{"formula": "an antiparallel bilayer of ZrSe2 sliding from AbC AcB to AbC BaC stacking", "case": "under a vertical pressure of 8 GPa, sites lettered from the bottom, anions in capitals", "xc": "r²SCAN+rVV10", "remark": "this method missed its lab check", "width of a shear domain wall (Frenkel-Kontorova model) [nm]": 2.13}
{"formula": "antiparallel-stacked HfSe2 bilayer (interlayer sliding, AbC AcB → AbC BaC)", "case": "out-of-plane pressure of 4 GPa, stacking labeled bottom to top, anions in uppercase", "xc": "optB86b-vdW", "remark": "the same calculation in r2SCAN+rVV10 missed its lab check; sensitive to the choice of valence shells", "width of a shear domain wall (Frenkel-Kontorova model) [nm]": 2.65}
{"formula": "bilayer of WSSe (S-W-Se from the bottom) on WSSe (Se-W-S from the bottom) sliding from AbA BcB to AbA CaC stacking", "case": "site order: bottom to top, uppercase = anion", "xc": "optB86b-vdW", "remark": "the same calculation in r2SCAN+rVV10 missed its lab check; sensitive to the choice of valence shells", "width of a shear domain wall (Frenkel-Kontorova model) [nm]": 4.14}
{"formula": "parallel bilayer GaS sliding from the AbbA BccB to the AbbA CaaC configuration", "case": "site order: bottom to top, uppercase = anion", "xc": "rev-vdW-DF2", "remark": "the same calculation in r2SCAN+rVV10 missed its lab check; sensitive to the choice of valence shells", "width of a shear domain wall (Frenkel-Kontorova model) [nm]": 4.32}
{"formula": "a parallel bilayer of MoSe2 sliding from AbA BcB to AbA CaC stacking", "case": "under a vertical pressure of 0.5 GPa, sites lettered from the bottom, anions in capitals", "xc": "optB86b-vdW", "remark": "the same calculation in r2SCAN+rVV10 missed its lab check; sensitive to the choice of valence shells", "width of a shear domain wall (Frenkel-Kontorova model) [nm]": 3.45}
{"formula": "R-stacked bilayer MoS2 sliding from the AbA BcB to the AbA CaC configuration", "case": "ε_biaxial = +1%, registry given bottom first, anions in caps", "xc": "rev-vdW-DF2", "remark": "the same calculation in r2SCAN+rVV10 missed its lab check; sensitive to the choice of valence shells", "width of a shear domain wall (Frenkel-Kontorova model) [nm]": 3.69}
{"formula": "a parallel bilayer of H-MoTe2 sliding from AbA BcB to AbA CaC stacking", "case": "under a vertical pressure of 4 GPa, sites lettered from the bottom, anions in capitals", "xc": "r²SCAN+rVV10", "remark": "this method missed its lab check", "width of a shear domain wall (Frenkel-Kontorova model) [nm]": 2.17}
{"formula": "an antiparallel bilayer of HfS2 sliding from AbC AcB to AbC BaC stacking", "case": "under a vertical pressure of 4 GPa, sites lettered from the bottom, anions in capitals", "xc": "r²SCAN+rVV10", "remark": "this method missed its lab check", "width of a shear domain wall (Frenkel-Kontorova model) [nm]": 2.95}
{"formula": "R-stacked bilayer WSe2 sliding from the AbA BcB to the AbA CaC configuration", "case": "out-of-plane pressure of 8 GPa, stacking labeled bottom to top, anions in uppercase", "xc": "rev-vdW-DF2", "remark": "the same calculation in r2SCAN+rVV10 missed its lab check; sensitive to the choice of valence shells", "width of a shear domain wall (Frenkel-Kontorova model) [nm]": 2.04}
{"formula": "a bilayer of α-In2Se3 (fourfold side up) on α-In2Se3 (fourfold side down) sliding from AbBcA BaCcB to AbBcA CbAaC stacking", "case": "under a vertical pressure of 1 GPa, sites lettered from the bottom, anions in capitals", "xc": "rev-vdW-DF2", "remark": "the same calculation in r2SCAN+rVV10 missed its lab check; a layer's own planes slip at some shifts, so it may keep its form only by symmetry; sensitive to the choice of valence shells", "width of a shear domain wall (Frenkel-Kontorova model) [nm]": 2.61}
{"formula": "antiparallel-stacked SnS2 bilayer (interlayer sliding, AbC AcB → AbC BaC)", "case": "ε_biaxial = +2%, registry given bottom first, anions in caps", "xc": "optB86b-vdW", "remark": "the same calculation in r2SCAN+rVV10 missed its lab check; sensitive to the choice of valence shells", "width of a shear domain wall (Frenkel-Kontorova model) [nm]": 3.13}
{"formula": "stack of two identically oriented BN monolayers gliding from the Ab Bc to the Ab Ca arrangement", "case": "out-of-plane pressure of 8 GPa, stacking labeled bottom to top, anions in uppercase", "xc": "rev-vdW-DF2", "remark": "the same calculation in r2SCAN+rVV10 missed its lab check; sensitive to the choice of valence shells", "width of a shear domain wall (Frenkel-Kontorova model) [nm]": 3.89}
{"formula": "antiparallel-stacked SnSe2 bilayer (interlayer sliding, AbC AcB → AbC BaC)", "case": "site order: bottom to top, uppercase = anion", "xc": "r²SCAN+rVV10", "remark": "this method missed its lab check", "width of a shear domain wall (Frenkel-Kontorova model) [nm]": 3.60}